Compound	Space group	Theory	Volume per atom [Å3/atom]
orthorhombic Rh2Ni2Mg3In	Fmmm	MACE-MPA-0 (machine-learned potential)	15.2
monoclinic In2Ga2S5Se	C2	r2SCAN	20.8